{"formula": "beta-Si₃N₄", "sg": "P6₃/m, No. 176", "case": "(Si_N–Hᵢ) defect complex, charge 0, C1 but nearly Cs symmetry, local vibrational mode: the 2nd highest of 2, a bend or wag of H across its bond to Si, in a phonon gap", "xc": "r²SCAN", "share of the mode's kinetic energy (on the defect's H)": 0.67, "share of the mode's kinetic energy (on a Si 1.48 Å from the defect's H)": 0.07, "angle of the motion from the c axis (for the defect's H) [degrees]": 89}
{"formula": "InGaZnO₄", "sg": "P2/m, No. 10", "case": "(N_O–N_O) defect complex, Ga and Zn ordered in rows, charge +1, Ci but nearly C2h symmetry, local vibrational mode: the highest of 3 found about its light atoms, mainly a stretch of N-N", "xc": "r²SCAN", "remark": "the defect has a further local mode, which wasn't calculated", "share of the mode's kinetic energy (on one of the defect's two N)": 0.50, "share of the mode's kinetic energy (on the other of the defect's two N)": 0.50}
{"formula": "low quartz (SiO₂)", "case": "(C_Si–Oᵢ) defect complex, charge +1, C1 symmetry, local vibrational mode: the highest of 2", "xc": "r²SCAN", "share of the mode's kinetic energy (on the defect's C)": 0.67, "share of the mode's kinetic energy (on an O 1.28 Å from the defect's C)": 0.22, "share of the mode's kinetic energy (on an O 1.29 Å from the defect's C)": 0.06, "angle of the motion from the c axis (for the defect's C) [degrees]": 43}
{"formula": "Si", "case": "(Te_Si–Fᵢ) defect complex, charge +1, C3v symmetry, local vibrational mode: the only one, mainly a stretch of Si-F", "xc": "r²SCAN", "share of the mode's kinetic energy (on the defect's F)": 0.61, "share of the mode's kinetic energy (on a Si 1.70 Å from the defect's F)": 0.34, "angle of the motion from a ⟨111⟩ direction (for the defect's F) [degrees]": 0}
{"formula": "monoclinic HfO2", "sg": "P21/c", "case": "C on O's site, charge +4, at a 3-fold site of O, C1 symmetry, local vibrational mode: the 2nd highest of 3, mainly a stretch of O-C", "xc": "r²SCAN", "share of the mode's kinetic energy (on the defect's C)": 0.67, "share of the mode's kinetic energy (on an O 1.33 Å from the defect's C)": 0.27, "share of the mode's kinetic energy (on an O 1.30 Å from the defect's C)": 0.04}
{"formula": "sapphire (Al₂O₃)", "case": "(Si_Al–Hᵢ) defect complex, charge 0, C1 symmetry, local vibrational mode: the 3rd highest of 3, a bend or wag of H across its bond to Si", "xc": "r²SCAN", "remark": "the structure may be metastable in r2SCAN", "share of the mode's kinetic energy (on the defect's H)": 0.85, "share of the mode's kinetic energy (on an O 1.81 Å from the defect's Si)": 0.06, "share of the mode's kinetic energy (on the defect's Si)": 0.02, "angle of the motion from the c axis (for the defect's H) [degrees]": 65}
{"formula": "monoclinic Ga₂O₃", "case": "(Be_Ga–C_O) defect complex, charge +3, at a 6-fold site of Ga and a 4-fold site of O, C1 but nearly Cs symmetry, local vibrational mode: the highest of 3, an asymmetric O-C-O stretch", "xc": "r²SCAN", "share of the mode's kinetic energy (on the defect's C)": 0.68, "share of the mode's kinetic energy (on an O 1.29 Å from the defect's C, the higher in share of 2 such)": 0.17, "share of the mode's kinetic energy (on an O 1.29 Å from the defect's C, the lower in share of 2 such)": 0.13}
{"formula": "GaN", "case": "(Li_Ga–Si_Ga) defect complex, charge -1, Cs symmetry, local vibrational mode: the 2nd highest of 5 found about its light atoms, mainly a stretch of N-Si", "xc": "r²SCAN", "remark": "further local modes may be missing; may lie within the host's longitudinal optical band", "share of the mode's kinetic energy (on an N 1.79 Å from the defect's Si)": 0.29, "share of the mode's kinetic energy (on a nearby N, the higher in share of 2 such)": 0.14, "share of the mode's kinetic energy (on the defect's Si)": 0.14, "share of the mode's kinetic energy (on a nearby N, the lower in share of 2 such)": 0.07, "share of the mode's kinetic energy (on an N 1.80 Å from the defect's Si, the higher in share of 2 such)": 0.05, "share of the mode's kinetic energy (on an N 1.80 Å from the defect's Si, the lower in share of 2 such)": 0.04}
{"formula": "4H-SiC", "sg": "P63mc", "case": "O on C's site next to S on C's site, 4H polytype, charge +2, C1 symmetry, local vibrational mode: the only one, in a phonon gap", "xc": "r²SCAN", "share of the mode's kinetic energy (on the defect's O)": 0.58, "share of the mode's kinetic energy (on a Si 1.75 Å from the defect's O)": 0.14, "share of the mode's kinetic energy (on a Si 1.76 Å from the defect's O)": 0.09, "angle of the motion from the c axis (for the defect's O) [degrees]": 37}
{"formula": "cubic Sc₂O₃", "sg": "Ia-3, No. 206", "case": "(Mg_Sc–N_O) defect complex, charge +2, C1 symmetry, local vibrational mode: the only one, mainly a stretch of O-N", "xc": "r²SCAN", "share of the mode's kinetic energy (on the defect's N)": 0.54, "share of the mode's kinetic energy (on an O 1.27 Å from the defect's N)": 0.46, "angle of the motion from a ⟨110⟩ direction (for the defect's N) [degrees]": 6}
{"formula": "AlAs", "case": "(V_As–Hᵢ) defect complex, charge -2, Cs symmetry, local vibrational mode: the 3rd highest of 4, a bend or wag of H across its bonds to Al and Al", "xc": "r²SCAN", "remark": "less sure, as it changed much in a smaller cell", "share of the mode's kinetic energy (on the defect's H)": 0.69, "share of the mode's kinetic energy (on an Al 1.62 Å from the defect's H)": 0.13, "share of the mode's kinetic energy (on an Al 1.83 Å from the defect's H)": 0.04, "share of the mode's kinetic energy (on a nearby Al)": 0.03, "angle of the motion from a ⟨100⟩ direction (for the defect's H) [degrees]": 23}
{"formula": "zincblende Si₀.₅Ge₀.₅", "case": "Hᵢ, an ordered alloy, charge -1, C3v symmetry, local vibrational mode: the 3rd highest of 3, mostly of atoms other than the defect's H, 2-fold degenerate", "xc": "r²SCAN", "share of the mode's kinetic energy (on a Si 1.61 Å from the defect's H)": 0.65, "share of the mode's kinetic energy (on a nearby Ge, the highest in share of 3 such)": 0.06, "share of the mode's kinetic energy (on a nearby Ge, the 2nd highest in share of 3 such)": 0.06, "share of the mode's kinetic energy (on a nearby Ge, the 3rd highest in share of 3 such)": 0.06}
{"formula": "HfZrO4", "sg": "Pc", "case": "C on O's site next to interstitial H, polar orthorhombic phase, Hf and Zr in alternate (001) planes, charge -3, at a 4-fold site of O, C1 symmetry, local vibrational mode: the 4th highest of 4", "xc": "r²SCAN", "remark": "the structure may be metastable in r2SCAN; may lie within the host's longitudinal optical band", "share of the mode's kinetic energy (on the defect's C)": 0.75}
{"formula": "2H-MoS₂", "sg": "P6₃/mmc, No. 194", "case": "C_S, 2H polytype, at the measured lattice, charge 0, C3v symmetry, local vibrational mode: the 2nd highest of 2", "xc": "r²SCAN", "share of the mode's kinetic energy (on the defect's C)": 0.84, "share of the mode's kinetic energy (on a Mo 2.02 Å from the defect's C, the higher in share of 2 such)": 0.05, "share of the mode's kinetic energy (on a Mo 2.02 Å from the defect's C, the lower in share of 2 such)": 0.04, "share of the mode's kinetic energy (on a Mo 2.01 Å from the defect's C)": 0.04, "angle of the motion from the c axis (for the defect's C) [degrees]": 7}
{"formula": "hafnon (HfSiO₄)", "case": "(V_O–Hᵢ) defect complex, charge -1, C1 symmetry, local vibrational mode: the highest of 2", "xc": "r²SCAN", "share of the mode's kinetic energy (on the defect's H)": 0.97, "angle of the motion from the c axis (for the defect's H) [degrees]": 75}
{"formula": "diamond (C)", "case": "(Si_C–Cᵢ) defect complex, charge -2, Cs symmetry, local vibrational mode: the 2nd highest of 2", "xc": "r²SCAN", "share of the mode's kinetic energy (on the defect's C)": 0.60, "share of the mode's kinetic energy (on a C 1.38 Å from the defect's C, the higher in share of 2 such)": 0.22, "share of the mode's kinetic energy (on a C 1.38 Å from the defect's C, the lower in share of 2 such)": 0.14, "share of the mode's kinetic energy (on a C 1.32 Å from the defect's C)": 0.02, "angle of the motion from a ⟨111⟩ direction (for the defect's C) [degrees]": 12}